Calculated properties

CHCHCHCCH(a) → CHCCHCHC(a) + H(a) on the Ru(10-11) facet; rev-vdW-DF2 (remark: this method missed its lab check); activation barrier from the adsorbed reactant: 0.37 eV
reaction Mo(CH2CHCH2)(Cp)* → Mo(Cp)* + CH2CHCH2* on Mo(111); optB88-vdW//rev-vdW-DF2 (remark: the same calculation in rev-vdW-DF2 missed its lab check; the barrier may be too low, as DFT didn't follow the whole path); activation barrier from the adsorbed reactant: 0.35 eV